HSE06 predicts that an yttrium substitutional on hafnium in monoclinic HfO₂ [P2₁/c, #14] (μ_tot(q = 0) = 1 μB, μ_tot(q = -1) = 0 μB) (remark: the same atoms are lower as another defect; the host itself traps this carrier about as well) has a transition level above valence band (0/-1) of 0.49 eV and a transition level below conduction band (0/-1) of 5.23 eV. HISS gives a copper substitutional on silicon in 4H-SiC (Si(h) site, total magnetization 1 μ_B (q = -2) and 0 μ_B (q = -3)) (remark: this method missed its lab check) a transition level above valence band (-2/-3) of 3.08 eV and a transition level below conduction band (-2/-3) of 0.60 eV.